eta2-AlCu (C2/m, no. 12), neutral vacant Cu site (site 1 of 3), 30-atom cell / rev-vdW-DF2 / density of states within about 0.4 eV of the Fermi level: 0.208 states/eV per atom